DFT results

TaRh4Zn3 in P4/mmm by r²SCAN => mean ε2 over 800–2500 nm (interband only, no Drude term) 27
Mg3Ir2Ga9 in Immm by r²SCAN => mean ε2 over 800–2500 nm (interband only, no Drude term) 37
Zr3NiSb7 in Pnma, no. 62 by r²SCAN => mean ε2 over 800–2500 nm (interband only, no Drude term) 33
Ac4NiRhBr2 in P2/m, no. 10 by r2SCAN+rVV10 => mean ε2 over 800–2500 nm (interband only, no Drude term) 18